DFT results

β-Ga2O3, As_O, charge 0, spin 1/2, on the O site with 3 Ga at a mean 1.91 Å, about Cs symmetry, nucleus: Ga with 3 O at 1.83 to 1.84 Å and 1 As at 2.26 Å, 2.26 Å from the atom with the most spin; hybrid DFT (HSE06) (remark: this charge is never the stable one; the isotropic part lacks core polarization); principal value of A(⁶⁹Ga) closest to zero: -50.0 MHz; gallium-69 hyperfine parameter along the principal axis of second-strongest coupling: -59.5 MHz; principal value of A(⁶⁹Ga) with the greatest magnitude: -63.1 MHz
alpha-GaN, O_i, charge -1, spin 1/2, about Cs symmetry, nucleus: Ga with 5 N at 1.97 to 2.27 Å, 2.27 Å from the atom with the most spin; hybrid DFT (HSE06) (remark: this charge is never the stable one; the isotropic part lacks core polarization); principal value of A(⁶⁹Ga) closest to zero: -83.6 MHz; gallium-69 hyperfine parameter along the principal axis of second-strongest coupling: -102 MHz; principal value of A(⁶⁹Ga) with the greatest magnitude: -103 MHz